DFT results

formula & space group & case & method & remark & result \\
\hline
SiMe3(OMe) adsorbed on bare RuAl(110) & - & coverage 1.00 per nm², reacted: split into SiC3H9O (on Al and Ru) and CH3 (on Al and Ru), 1 C-O bond opened & r2SCAN+rVV10 & this method missed its lab check; other products may be lower & reactive adsorption energy from the gas (negative if exothermic) -2.47 eV \\
CF$_{3}$C(O)CC(O)CF(O)O* → CF$_{3}$C(O)CC(O)CFO* + O* on Cu(111) & - & - & r2SCAN+rVV10//rev-vdW-DF2 & the same calculation in rev-vdW-DF2 missed its lab check & activation energy from the adsorbed reactant 0.56 eV \\
clean (100)-oriented TiN surface & - & reaction pyridine → C5H4N* + H* (by C-H scission, on the surface's metal atoms), 1.16 nm² supercell & RPBE//r2SCAN+rVV10 & r2SCAN+rVV10 missed its lab check on barriers; its electronic state is in doubt & reaction barrier from the adsorbed state 0.64 eV; transition-state energy relative to the separated reactants 1.13 eV \\
precursor complex for gas-phase formation of Mo(HCOO)(OH)Cl$_{2}$ by addition of MoO$_{2}$Cl$_{2}$ and HCHO & - & spin singlet & PBE0-D3(BJ)//ωB97X-D3(BJ) & not checked against measurements & 298 K enthalpy referenced to the isolated reactants -28.9 kJ mol⁻¹ \\
CCCC* → CCC* + C* on Ru/Si-terminated RuSi(110) (CsCl structure) & - & - & r2SCAN+rVV10//rev-vdW-DF2 & the same calculation in rev-vdW-DF2 missed its lab check; the surface itself rearranges & activation energy from the adsorbed reactant 1.58 eV \\
tungsten oxide WO$_{3}$ & #14 & In on the W site & r2SCAN with HSE06 band edges & the host's gap is unsure; the carriers probably lie mostly on the host's atoms & (+/0) donor level above the valence band 1.31 eV; (+/0) donor level below the conduction band 1.79 eV \\
adsorbed TiCl$_{2}$ on Si–Ti-terminated C54-TiSi$_{2}$(131) (lattice constants ordered a < b < c) & - & - & rev-vdW-DF2 & - & d$_{min}$(Ti–Si), adsorbate Ti to surface Si 2.52 Å; minimum Ti-Ti bond length between adsorbate and surface 2.95 Å; d$_{min}$(Cl–Ti), adsorbate Cl to surface Ti 2.44 Å; Ti–Cl bond length in the adsorbate 2.36 Å \\
gas-phase dissociative electron attachment e⁻ + Si(OMe)3(StBu) → Si(OMe)2(StBu)⁻ + OCH3 & - & - & r2SCAN-D4//ωB97X-D3(BJ) & not checked against measurements & thermodynamic threshold (T = 0 K) 3.26 eV \\
Mo-substitutional Ni in freestanding ML 2H-MoSe$_{2}$ & - & - & rev-vdW-DF2 & - & lowest-energy charge state for a mid-gap Fermi level 0.00 e \\
polar orthorhombic (Pca21) Hf0.5Zr0.5O2 with Y on 6.25% of the cation sites and Ta on 6.25% of the cation sites & - & stress-free, one quasi-random Hf14Zr14Y2Ta2O64 cell & r2SCAN+rVV10 & - & effective coordination number around Y 6.8; average bond length of Y 2.258 Å; effective coordination number around Hf 6.7; average bond length of Hf 2.133 Å; effective coordination number around Zr 6.7; average bond length of Zr 2.146 Å \\
intermetallic Al$_{5}$Mo & #167 & Mo-on-Al antisite, Al 18e site & r2SCAN + dilute-defect thermodynamics & not checked against measurements & effective defect formation energy in the stoichiometric compound at low temperature 2.39 eV \\
amorphous SiO$_{2}$ containing one OH for every six silicon atoms (simulated as Si$_{36}$O$_{75}$H$_{6}$) & - & reaction Si-OH + H2O → Si-OH + H2O of one molecule with one Si-OH bond, at one 1.61 Å bond picked as typical, with the attacked Si bonded to 4 O, and the leaving O to 1 H and 1 Si at an angle of 127° to the bond, in the product & r2SCAN+rVV10 & the glass is a bond-switching model & net Bader charge of the silicon atom under attack 3.26 e; net atomic charge of the molecule's O from Bader analysis -1.48 e \\
the gas-phase dissociative electron attachment e⁻ + ReOF4 → ReF4 + O⁻ & - & - & PBE0-D3(BJ)//ωB97X-D3(BJ) & not checked against measurements & thermodynamic threshold (T = 0 K) 4.75 eV \\
gas-phase ligand-exchange TS for GeH$_{4}$ + SiH$_{3}$N(CH$_{3}$)$_{2}$ → GeH$_{3}$N(CH$_{3}$)$_{2}$ + SiH$_{4}$ & - & singlet PES & ωB97X-D3(BJ) & - & modulus of the imaginary frequency ω‡ 339 1/cm; r(Ge–Si) for the extra bond linking the two reactants 2.92 Å; Ge–Si Mayer BO (additional inter-reactant bond) 0.15; net Hirshfeld charge on the first reactant moiety -0.07 e \\
wurtzite GaN with Sc on 16.7% of the cation sites, with the dopants filling adjacent basal planes in turn & - & stress-free, Ga40Sc8N48 cell & r2SCAN+rVV10 & - & mass per unit volume 5.604 g cm⁻³; effective polar phonon wavenumber perpendicular to c 545 1/cm; effective IR-active phonon frequency for E ∥ c 519 1/cm \\
perovskite-type SrTiO$_{3}$ in which zinc replaces 1 of the strontium atoms in 8 formula units & - & stress-free, space group Amm2, pseudocubic axes a ≤ b ≤ c & PBEsol on r2SCAN+rVV10 geometries & not checked against measurements & ⟨Z*$_{aa}$⟩ of Ti 7.01 e; mean titanium dynamical effective charge along the b axis 6.21 e; ⟨Z*$_{cc}$⟩ of Ti 6.21 e; ⟨Z*$_{aa}$⟩ of O -3.16 e; mean oxygen dynamical effective charge along the b axis -2.92 e; ⟨Z*$_{cc}$⟩ of O -2.92 e \\
gaseous YCp2 & - & name: bis(cyclopentadienyl)yttrium & ωB97M-V//ωB97X-D3(BJ) & not checked against measurements; spin-contaminated & electron affinity at the fixed neutral geometry 0.17 eV; adiabatic electron affinity (AEA) 0.31 eV; E(neutral) − E(anion) at the anion's equilibrium geometry 0.31 eV \\
gas-phase dissociative ionization e⁻ + GaMe(NiPr2) → Ga(NiPr2) + CH3⁺ + 2 e⁻ & - & - & ωB97M-V//ωB97X-D3(BJ) & not checked against measurements & thermodynamic threshold (T = 0 K) 10.74 eV \\
aqueous-phase [Ru(C$_{2}$H$_{7}$NO)(H$_{2}$O)$_{4}$]3+ & - & octahedral, doublet, ligand bound by 1 alcohol OH and 1 amine N, protonated at coordinated alcohol O; ligand, in any protonation state: ethanolamine & B3LYP-D4/C-PCM with no outer waters & - & bond length from Ru to the ligand's alcohol OH 2.035 Å; Ru–N_amine bond distance 2.073 Å; d$_{min}$(Ru–OH2) 2.032 Å; Ru–H2O bond length (max) 2.131 Å \\
intermediate in the aqueous cleavage of the Si-O bond of Si(OH)3-OSi(OH)3 (a cluster model of SiO2) by water (helped by F⁻) & - & 3 further explicit waters, etchant at 1 mol/L, associative path; at this point: adduct & B3LYP-D4/C-PCM & - & length of the Si–O bond to the leaving group 1.675 Å \\
F in place of one Si atom in the top plane of the Si-terminated CoSi2(111) surface & - & - & rev-vdW-DF2 & this method missed its lab check on pure metals; the thin clean slab is slightly more stable with its upper planes slid & substitution energy ΔE$_{sub}$ (F source: HF gas minus 0.5 H$_{2}$, Si sink: solid Si) 1.30 eV; segregation energy relative to the equivalent site 6.1 Å below the surface (negative if this site is favored) -1.45 eV \\
SiO$_{2}$/Si(001) & - & O atom (bonded to 2 Si at 1.60 to 1.61 Å with an angle of 129°; 5.3 Å into the amorphous SiO2 from the interface) in a stack & HSE06 ΔSCF & atoms' shifts narrowly missed their lab check; one small model of the interface & O 1s core-electron binding energy shift (ΔCEBE), with the a-SiO$_{2}$ interior average set to zero -0.10 eV \\
Si(001) surface with a 2×1 surface unit cell and H termination & - & reaction H(g) + H* → H2(g) (abstraction by a radical) at a surface Si atom, 2.36 nm² surface cell & ωB97M-V//r2SCAN+rVV10 & not checked against measurements & net reaction energy including product desorption, from separated reactants to separated products -0.99 eV; E(adsorbed products) − E(separated reactants), before desorption -1.02 eV; energy of desorption of the gaseous product 0.03 eV \\
O-covered Mo(110) (0.50 ML, threefold sites, 2×1) & - & Si atom (in C3H9Si; bonded to 3 C, and to O of the surface) of reacted SiMe3(OEt) (split into C3H9Si (on O) and C2H5O (on Mo)), adsorption density 0.89 nm⁻² & PBEsol ΔSCF on r2SCAN+rVV10 geometries & not checked against measurements; other products may be lower & core-level Si 2p3/2 binding-energy shift (relative to Si bonded to O and 3 C in gaseous SiMe3(OEt), after adding the adsorbate-free surface's work function) -0.02 eV \\
O vacancy holding one H in amorphous In-Zn oxide (In:Zn = 1:1) & - & defect charge +1, H bridging Zn and In at 1.65 and 1.97 Å respectively, H to nearest O 2.69 Å & DFT-r2SCAN & a learned potential made the glass; this method's wavenumbers just missed their lab check & highest harmonic wavenumber of H 1495 1/cm; Bader atomic charge of H -0.46 e \\
HF-mediated Ge–O bond scission in the GeO$_{2}$ model cluster Ge(OGeH$_{3}$)(OH)$_{2}$-OGeH$_{3}$ in water & - & 3 added explicit waters, c(etchant) = 1 mol/L, along the associative path & LC-ωPBE-D3(BJ)/SMD//B3LYP-D4 & this method missed its lab check & G(product complex) − G(separated reactants) at 25 °C 15.7 kJ mol⁻¹ \\
gaseous CrOBr3⁻ & - & triplet, anion of: tribromooxochromium & ωB97X-D3(BJ) & - & Hirshfeld charge of the chromium atom 0.42 e; Hirshfeld charge of the oxygen atom -0.35 e; Hirshfeld charge on each Br atom -0.36 e; Cr Hirshfeld spin population 1.97; O Hirshfeld spin population -0.13; Hirshfeld atomic spin population of each Br 0.06 \\
N on O's site in amorphous In-Ga-Zn oxide (In:Ga:Zn = 1:4:1) & - & at an O site originally bonded to Ga at 1.81 Å, Ga at 1.91 Å, In at 2.12 Å & DFT-HSE06 & a learned potential made the glass; not checked against measurements, and a related check on crystals missed; a single hole may be bound too weakly; one site in one model & (+/0) donor level below the conduction band 0.94 eV; (0/-) acceptor level below the conduction band 1.19 eV; (+/0) donor level above the valence band 1.82 eV; (0/-) acceptor level above the valence band 1.57 eV \\
surface reaction HI(ads) + O(ads) → OH(ads) + I(ads) on Ni-terminated δ-Ni$_{2}$Si(100) (lattice parameters b < a < c) & - & - & optB88-vdW//rev-vdW-DF2 & the same calculation in rev-vdW-DF2 missed its lab check & activation barrier with respect to the separately adsorbed reactants 0.03 eV \\
zinc telluride ZnTe & #216 & CTB on (111), rotational twin, p-type, carrier concentration 2×10^20 cm^-3 & DFT-r2SCAN & - & expansion normal to the fault plane 0.021 Å \\
5-layer stack of BN in Ab Ca Ac Cb Bc stacking & - & site order: bottom to top, uppercase = anion & HSE06 on r2SCAN+rVV10 geometries & not checked against measurements & site-averaged electrostatic potential difference φ_2 − φ_1 (layers indexed bottom to top) -89.1 mV; site-averaged electrostatic potential difference φ_3 − φ_2 (layers indexed bottom to top) 0.6 mV; site-averaged electrostatic potential difference φ_4 − φ_3 (layers indexed bottom to top) 113.9 mV; site-averaged electrostatic potential difference φ_5 − φ_4 (layers indexed bottom to top) -18.5 mV \\
gas-phase reaction Zr(N(CH3)2)4 + cyclo[NHSiH2NHSiH2] → Zr(NHSiH2NHSiH2N(CH3)2)(N(CH3)2)3 & - & second reactant: a molecular model of a silazane ring of two Si; surface modeled: silicon nitride & PW6B95-D3(BJ)//ωB97X-D3(BJ) & not checked against measurements; the new group bends back onto the metal, which a surface may not allow; a structure keeps a stray imaginary mode & molar reaction enthalpy Δ$_{r}$H at T = 298 K -129.3 kJ mol⁻¹ \\